TM gives monoclinic Sc₅GeSeS₄ [C2/m] a density of states N(E) averaged over approximately EF ± 0.4 eV of 0.221 states/eV per atom.
BLYP gives tetragonal BaLa₅S₈ [I4̄] a density of states N(E) averaged over approximately EF ± 0.4 eV of 0.681 states/eV per atom.
PBEsol gives AlCu11 [C2/m] a density of states N(E) averaged over approximately EF ± 0.4 eV of 0.300 states/eV per atom, a G_Hill of 58.44 GPa, a VRH Young's modulus of 156.6 GPa, a Poisson's ratio (Hill) of 0.340, a longitudinal sound speed in the polycrystalline material of 5.258 km s⁻¹ and a polycrystalline transverse sound velocity of 2.591 km s⁻¹.
mBEEF predicts that rhombohedral Ba₂CoB₂O₆ [R3̄m] (biaxially strained by +3.6% in the (0001) plane, cell otherwise fixed) (remark: doubtful: the average over energy may be far from the value at the Fermi level itself, and can even change the other way) has a density of states N(E) averaged over approximately EF ± 0.4 eV of 0.254 states/eV per atom.